First-principles data

## Pb2CuCdO4 (No. 123), under 6 GPa
r2SCAN+SOC results
DOS near EF (about ±0.2 eV): 0.103 states/eV per atom

## TaPtSe4 (No. 10), in the TaPtS4 lattice
PBE+D3(BJ) results
DOS near EF (about ±0.2 eV): 0.619 states/eV per atom

## delafossite PdCoO2 (R-3m), -4.5% uniaxial strain along [1-100]
LAK results
remark: doubtful
DOS near EF (about ±0.2 eV): 0.117 states/eV per atom

## YbSi (No. 63)
DFT (r2SCAN) results
DOS near EF (about ±0.2 eV): 0.312 states/eV per atom

## WReSe4 (No. 187)
DFT-PBE results
DOS near EF (about ±0.2 eV): 0.554 states/eV per atom

## Cu4As2S (No. 123)
DFT (LDA) results
DOS near EF (about ±0.2 eV): 0.531 states/eV per atom

## NbSnSe4 (No. 10)
PBE+D3(BJ) results
DOS near EF (about ±0.2 eV): 0.474 states/eV per atom

## NaCl-type SnAs, under 3 GPa
PBE+D3(BJ) results
DOS near EF (about ±0.2 eV): 0.300 states/eV per atom
average band velocity magnitude at EF: 15.41 10⁵ m/s

## ZrMoN2 (R-3m)
DFT-PBE results
DOS near EF (about ±0.2 eV): 0.548 states/eV per atom
average band velocity magnitude at EF: 4.723 10⁵ m/s

## Be (No. 194), under 16 GPa
DFT-PBEsol results
DOS near EF (about ±0.2 eV): 0.054 states/eV per atom
ħω_p (directional average): 5.912 eV
basal-plane Drude plasma energy ħω_p: 6.343 eV
c-axis unscreened plasma energy: 4.939 eV
ρ0λ averaged over transport directions: 18.21 10⁻¹⁶ Ω m²
basal-plane resistivity scaling figure of merit (ρ0λ): 16.14 10⁻¹⁶ Ω m²

## V2STe2 (No. 187), strained +3.6% in shear between [1-100] and [11-20]
DFT-PBEsol results
remark: doubtful: the average over energy may be far from the value at the Fermi level itself, and can even change the other way
DOS near EF (about ±0.2 eV): 0.486 states/eV per atom

## FePtNi6 (No. 25), +2% equibiaxial strain in (010)
SCAN results
DOS near EF (about ±0.2 eV): 1.013 states/eV per atom
spin polarization around the Fermi energy: -69.77 %
largest on-site spin moment: 3.203 Bohr magnetons

## NiCu4 (No. 166), strained +3.6% in shear between [1-100] and [0001]
DFT-PBEsol results
DOS near EF (about ±0.2 eV): 0.472 states/eV per atom
strain energy per atom: 2.499 meV atom⁻¹

## GaSn (No. 194)
DFT (r2SCAN) results
DOS near EF (about ±0.2 eV): 0.407 states/eV per atom
average band velocity magnitude at EF: 11.37 10⁵ m/s

## Co2C (No. 58), +3.6% equibiaxial strain in (001)
DFT-PBEsol results
DOS near EF (about ±0.2 eV): 1.070 states/eV per atom

## TaPtSe2Te2 (No. 156)
DFT-PBE results
DOS near EF (about ±0.2 eV): 0.450 states/eV per atom